Simulation summary

With PBE, we obtain for α-titanium (biaxially strained by +0.5% in the (0001) plane) (remark: without LO-TO splitting) a highest zone-center phonon of 182 cm⁻¹.
With PBE, we obtain for YGaO3 (R32) (remark: without LO-TO splitting) a highest zone-center phonon of 606 cm⁻¹.
With PET-OMat-S (machine-learned potential), we obtain for rhombohedral ZnPtP<sub>2</sub> (R3m) (remark: without LO-TO splitting) a highest zone-center phonon of 329 cm⁻¹.
With PBE, we obtain for K2BaSi4 (Ima2) (remark: without LO-TO splitting) a highest zone-center phonon of 482 cm⁻¹.
Calculations on cubic Si<sub>5</sub>Ge<sub>3</sub> (P-43m) (-2.25% [110] uniaxial strain) with r2SCAN (remark: without LO-TO splitting) yield a highest zone-center phonon of 485 cm⁻¹.
With r2SCAN, we obtain for trigonal InGaAs<sub>2</sub>N<sub>4</sub> (P3m1) (remark: without LO-TO splitting) a highest zone-center phonon of 634 cm⁻¹.
Calculations on trigonal GaAl<sub>5</sub>P<sub>3</sub>As<sub>3</sub> (P3m1) ((0001) plane strained biaxially by +2%, remaining dimensions unchanged) with r2SCAN (remark: without LO-TO splitting) yield a highest zone-center phonon of 451 cm⁻¹.
Calculations on In3PAs2 (Pmm2) (-2% biaxial strain in the (001) plane) with GFN1-xTB (tight binding) (remark: without LO-TO splitting) yield a highest zone-center phonon of 342 cm⁻¹.
Calculations on Nb4TaC2N3 (P-6m2) with MACE-MPA-0 (machine-learned potential) (remark: without LO-TO splitting) yield a highest zone-center phonon of 573 cm⁻¹.
With r2SCAN, we obtain for tetragonal lutetium tantalate (LuTaO<sub>4</sub>) (P-4m2) (remark: without LO-TO splitting) a highest zone-center phonon of 675 cm⁻¹.
Calculations on hexagonal tungsten carbide (P-6m2) (using the WN cell parameters) with PET-OMat-S (machine-learned potential) (remark: without LO-TO splitting) yield a highest zone-center phonon of 611 cm⁻¹.
With PBEsol, we obtain for tetragonal BaCaPb<sub>2</sub>O<sub>6</sub> (P4/mmm) (remark: without LO-TO splitting) a highest zone-center phonon of 686 cm⁻¹.